{"formula": "PbMn3V4O12", "sg": "Im-3", "xc": "DFT (LDA)", "calculated VBM–CBM gap [eV]": 0.00}
{"formula": "BaPbV2Se6", "sg": "P-6m2", "case": "at 4 GPa", "xc": "DFT-PBE", "net magnetic moment μ [μB per atom]": 0.13}
{"formula": "CdMnZnS3", "sg": "Imm2", "xc": "PET-OMat-S (machine-learned potential)", "remark": "not the ground state", "Hill-averaged shear modulus G_H [GPa]": 20.78, "modulus of elasticity (Hill average) [GPa]": 55.86}
{"formula": "InAlNSb", "sg": "P3m1", "xc": "PET-OMat-S (machine-learned potential)", "formation energy [eV atom⁻¹]": -0.01}